4H-carborundum, Al–B complex (Al_Si–B_C), ground-state configuration in each charge state
functional: DFT-r2SCAN
remark: its two charges lie on unlike sites or axes; one charge would lose its carrier to a band; not checked against measurements
E(4+/0) - E_VBM: -0.33 eV
dε(+4/0)/dP, referenced to the VBM: 11 meV/GPa
pressure coefficient of E_C − ε(+4/0): -9 meV/GPa